Simulation summary

Crystal, Space group, Method, Remark, Mixing energy relative to KAg3ZrSe4 and KAg3ZrS4 in the P-43m structure [meV atom⁻¹]
KAg3ZrSeS3, R3m, r²SCAN, doubtful: the cell and its end members may not have kept one structure, -8.18